r²SCAN on r²SCAN+rVV10 geometries run on a free-standing (101) film of 6 cation layers cut from tetragonal (P42/nmc) HfO2, indexed on a 3.6 × 3.6 × 5.2 Å cell, bare, doped with 2 Sm for Hf and 1 O vacancy per 45 Å² cell, dopants in the middle layers (remark: not checked against measurements; the doped film is only metastable) finished: solution energy (taking up bixbyite Sm2O3 and giving off monoclinic HfO2) = -0.155 eV per Sm, magnitude of the dopant-induced change in the vacuum potential step across the slab = 0.46 eV